First-principles data

gaseous CBr2 / PBE0-D3(BJ) / C-Br distance (centre to ligand): 1.875 Å / intrinsic atomic orbital charge on the central C: -0.30 e / Bader charge on the central C: 0.01 e
gaseous BrCN, name: cyanogen bromide / ωB97X-D3(BJ) / C-Br distance: 1.788 Å / C-N distance: 1.150 Å / Br-C-N angle: 180 degrees
gaseous CBr2⁻, doublet, anion of: dibromomethylene / ωB97X-D3(BJ) / C-Br distance (center to ligand): 2.027 Å / Br-C-Br angle: 104 degrees